DFT results

At the r²SCAN with HSE06 band edges level, the interface between Nb3Cu and a-SiO2 (remark: a learned potential made the glass; doubtful) shows an E_F − E_v at the interface of 5.181 eV.